DFT results

A surface Zn atom (bonded to 4 O; 2.5 Å below the adsorbate-free surface's top heavy atom) beside reacted ClF3 (split into ClF2O (with O from the slab, on In) and F (on In)) on amorphous InGaZnO4 with 6.9 OH per nm² (coverage 0.86 per nm²) was studied in PBEsol ΔSCF on r²SCAN+rVV10 geometries (remark: its lab check passed, but had no case like this; one small patch, and a learned potential made the glass; the surface is metastable, as it has a lower form; other products may be lower), where its core-level Zn 2p3/2 binding-energy shift (relative to the substrate's own line) equals 0.30 eV.